DFT results

With hybrid DFT (HSE06), we obtain for Pb at the Li position in LiSc₂NbO₆ (lithium scandium niobium oxide) [R3, rhombohedral] (1 in 4) a unit-cell parameter a of 5.354 angstrom, a c-axis lattice parameter of 14.55 angstrom, an avg. dopant–NN distance (3 neighbors) of 2.322 angstrom and a relative change in volume per atom of 4.130 %.
Calculations on Se substituting for B in Nb3B2 [P4/mbm] (1 in 12) with DFT (r2SCAN) yield a substitution energy E_sub of 1.53 eV.
With hybrid DFT (HSE06), we obtain for Mn at the Sn position in calcium orthostannate [Pbam, orthorhombic] (1 in 8) a substitution energy E_sub of 0.56 eV.
Calculations on the (100) surface plane of Tl₂ZnSiTe₄ [I4̄2m, tetragonal] (16.7 Å film) with DFT (LDA) (remark: doubtful: it includes the strain energy of another functional's geometry) yield a surface energy σ of 0.26 J/m2.
With ωB97X, we obtain for AgCu₂PS₄ [Pmn2₁, orthorhombic] a calculated largest energy gap near the Fermi level of 7.264 eV and a calculated ε(lowest unoccupied) − ε(highest occupied) of 7.264 eV.
With N12-SX, we obtain for Na₄TlI₅ (sodium thallium iodide) [Immm, orthorhombic] a calculated largest energy gap near the Fermi level of 3.888 eV and a calculated ε(lowest unoccupied) − ε(highest occupied) of 3.888 eV.
Calculations on Ca₂Ni₃CuSi₂ (calcium nickel copper silicide) [P3m1, trigonal] with hybrid DFT (HSE06) (remark: doubtful: it includes the strain energy of another functional's geometry) yield a heat of formation of -0.48 eV per atom.
Calculations on a neutral missing H atom (site 2 of 2) in BaH₄P₂O₈ [Pccn, orthorhombic] (60-atom cell, from the pure elements) with r2SCAN+D3(BJ)-ATM (remark: doubtful: the cell isn't fully relaxed) yield an energy of formation of 3.08 eV.
With DFT (LDA), we obtain for the (100) surface plane of Cs₂PbBrI₃ [Immm, orthorhombic] (8.8 Å film) an ionization energy of 5.37 eV.
Calculations on Fr₂KAlCl₆ (francium potassium aluminum chloride) [Fm3̄m, cubic] with DFT-PBEsol yield a lowest optical phonon frequency at Γ (imaginary shown as negative) of 34.43 cm⁻¹, a mean electronic dielectric constant ε∞ of 2.882, a n_avg (long-wavelength limit, mean over directions) of 1.698 and a birefringence n∥ − n⊥ relative to the optic axis of 0.000.
Calculations on Sb at the Sn position in ordered Sn₀.₂Ge₀.₈ [C2/m, monoclinic] (1 in 6) with DFT-PBEsol yield a substitution energy E_sub of 0.28 eV.
Calculations on the (112̄0) surface plane of intermetallic Sc₄Pd₂NiZn [R3̄m, rhombohedral] (9.2 Å film) with DFT (r2SCAN) yield a surface energy σ of 1.31 J/m2.
With DFT (r2SCAN), we obtain for magnesium selenide [I4̄3m, cubic] a volume of 32.9 Å³/atom.
With DFT-PBEsol, we obtain for Pb at the Mg position in BaMg₂Ge₂ (barium magnesium germanide) [I4/mmm, tetragonal] (1 in 10) a substitution energy E_sub of 0.84 eV.
Calculations on a neutral missing Pt atom (4-fold site) in intermetallic Y₂Pt₃AuGa₄ [P4̄m2, tetragonal] (30-atom cell) with DFT-PBEsol yield a density of states N(E) averaged over approximately EF ± 0.4 eV of 0.524 states/eV per atom.
Calculations on a two-dimensional (2D) nanosheet of MnPt₃O₈ (manganese platinum oxide) [R3̄m, rhombohedral] (1 layer) with optB88-vdW (remark: not the ground state) yield an electron affinity (EA) of 6.30 eV.
With rMS-RPBEl, we obtain for Ta4NbW3Ir2 [Amm2] (remark: doubtful: it includes the strain energy of another functional's geometry) a heat of formation of -0.25 eV per atom.
With hybrid DFT (HSE06), we obtain for Pb substituting for Y in YScCS [R3m] (1 in 13) a calculated largest energy gap near the Fermi level of 0.262 eV and a calculated ε(lowest unoccupied) − ε(highest occupied) of 0.000 eV.
With DFT-PBEsol, we obtain for Ag at the Pt position in intermetallic Mn₃PtNi₄ [Cmmm, orthorhombic] (1 in 4) a density of states N(E) averaged over approximately EF ± 0.4 eV of 0.976 states/eV per atom, a spin polarisation of the electronic states near the Fermi level of 29.42 %, a net magnetic moment of the simulation cell (spin only) of 49.86 μ_B and a highest spin moment of any atom of 3.442 μ_B.
With DFT-PBEsol, we obtain for MoSi₃C₄ [Fmm2, orthorhombic] a volume of 11.1 Å³/atom.
Calculations on the (010) surface plane of Sr₅CaO₆ (strontium calcium oxide) [C2/m, monoclinic] (10.8 Å film) with HSE12 yield an electron affinity (EA) of 0.94 eV.
Calculations on CsH₂I [Pmmn, orthorhombic] with r2SCAN+rVV10 yield a median optical transition energy of 7.952 eV.
Calculations on Mo substituting for Si in Mg2SiO4 [Cmc21] (1 in 6) with DFT (r2SCAN) (remark: doubtful) yield a calculated largest energy gap near the Fermi level of 1.390 eV. Experiment gives undoped Mg2SiO4 (forsterite, Pnma) a band gap of 8.4 eV (single crystal).
Calculations on Ca at the Sr position (3-fold site) in intermetallic Sr₅Pt₂Sn [I4/mcm, tetragonal] (10% Ca) with AM05 yield a density of states N(E) averaged over approximately EF ± 0.4 eV of 0.541 states/eV per atom.